DFT results

crystal & case & functional & remark & result \\
\hline
Sn/Ge (111) interface & - & r²SCAN & - & energy per unit interface area 0.35 J/m² \\
PdZn on ZnO(000-1) & - & r2SCAN with HSE06 band edges & this method failed its lab check & φ_Bn -0.21 eV; φ_Bp 2.71 eV \\
Nb (111) deposited on trigonal La2O3 (0001) & - & r2SCAN+rVV10 & this method failed a lab check: work of separation & interface separation energy 1.79 J/m² \\
VFeSb (110) deposited on Zn2SnO4 (001) [spinel (100)] & - & r2SCAN+rVV10 with HSE06 band edges & - & VBO (VFeSb − Zn2SnO4) 2.46 eV; CBO (VFeSb − Zn2SnO4) 1.09 eV \\
In0.25Al0.0625Ga0.6875Sb/In0.6875Al0.3125As0.5Sb0.5 heterojunction on a (001) GaSb substrate & - & HSE06 + spin-orbit coupling & - & CBO (In0.6875Al0.3125As0.5Sb0.5 − In0.25Al0.0625Ga0.6875Sb) -0.196 eV; VBO (In0.25Al0.0625Ga0.6875Sb − In0.6875Al0.3125As0.5Sb0.5) 0.386 eV; calculated band gap of In0.25Al0.0625Ga0.6875Sb 0.484 eV; calculated band gap of In0.6875Al0.3125As0.5Sb0.5 0.674 eV \\
W_Mo at the MoSi2(110)/Si(001) interface & 1.12×10¹⁴ cm⁻² & r²SCAN & an idealized interface; this method failed its lab check & relative energy of an interstitial in bulk silicon (main interface site as zero) 4.27 eV; site energy when replacing molybdenum in the second atomic layer of MoSi2, with the main interface site taken as zero 0.00 eV; ΔE (substituting for Mo in bulk MoSi2, relative to the main interface site) 0.03 eV \\
VFe/α-Ga2O3 (0001) interface & - & r2SCAN with HSE06 band edges & this method failed its lab check & φ_Bn 0.68 eV; φ_Bp 3.94 eV \\
Cr (110) deposited on t-HfO2 (100) & - & r2SCAN+rVV10 & this method failed a lab check: work of separation & interface separation energy 1.77 J/m² \\
Re2P/ZnO (000-1) interface & - & r2SCAN with HSE06 band edges & this method failed its lab check & φ_Bn -0.08 eV; φ_Bp 2.58 eV \\
WTeS on MgPSe3 & - & HSE06 with r2SCAN's spin-orbit shift & - & calculated band gap of MgPSe3 3.039 eV; calculated band gap of WTeS 1.649 eV \\
Na/AlSb (001) interface & - & r²SCAN & - & energy per unit interface area -0.87 J/m² \\
amorphous SiO2/largely crystalline HfO2 with an oxide layer of 75% Lu and 25% V & - & r²SCAN & a learned potential made the glass & threshold-voltage change (ΔV_TH) -0.107 V; additional thickness 2.753 Å; relative energy per cation (crystalline oxide = 0) 0.030 eV \\
largely disordered Ti3Ni on top of a-ZrO2 & - & r2SCAN with HSE06 band edges & a learned potential made the glass; doubtful & φ_Bp 4.263 eV \\
I-42d AgInTe2(001) on C2/c Y2SiO5(10-1) & - & r2SCAN+rVV10 & - & interface separation energy 0.63 J/m²; shortest distance across the interface 2.06 Å; interfacial dipole energy 0.33 eV \\
largely disordered Zr3Ti on top of a-ZrO2, with 4.5 interfacial O atoms per nm² & - & r²SCAN & a learned potential made the glass & electrode work function (WF) after interface cleavage 3.447 eV \\
VN/InGaAs2 (001) interface & - & r2SCAN with HSE06 band edges & this method failed a lab check: a barrier's change between two contacts on one III–V crystal; this method failed a lab check: a barrier's change between two nitrides or other such compounds on Si or Ge & φ_Bn -0.01 eV; φ_Bp 0.53 eV \\
PdGe/SiGe (110) interface & - & r²SCAN & - & energy per unit interface area 0.96 J/m² \\
Fm-3m Al(100) on Pca21 Bi2MoO6(110) & - & r2SCAN+rVV10 & this method failed a lab check: work of separation & interface separation energy 1.72 J/m² \\
ErAu/AlN (0001) interface & - & r2SCAN with HSE06 band edges & this method failed its lab check; 4f levels left out & φ_Bn 2.60 eV; φ_Bp 3.01 eV \\
a-Hf0.8Al0.2O1.9–3C-SiC interface & - & r²SCAN & a learned potential made the glass; this method failed its lab check & volumetric mass density of the gate dielectric 7.823 g/cm^3; high-frequency dielectric constant of the insulator 3.777 \\
P6/mmm TaB2(0001) on Fdd2 PdF4(100) & - & r2SCAN+rVV10 with HSE06 band edges & this method failed a lab check: a barrier's change between two metals on one substrate & φ_Bn 1.51 eV; φ_Bp 1.45 eV \\
Nb2AlC (0001) deposited on Cu2ZnGeSe4 (101) & - & r2SCAN+rVV10 & this method failed a lab check: work of separation & interface separation energy 3.45 J/m² \\
crystalline Ru3Mo on top of a-HfO2 & - & r2SCAN with HSE06 band edges & a learned potential made the glass; doubtful & φ_Bp 3.613 eV \\
LaS (100) deposited on PbSe (100) & - & r2SCAN+rVV10 & this method failed a lab check: work of separation & interface separation energy 1.11 J/m² \\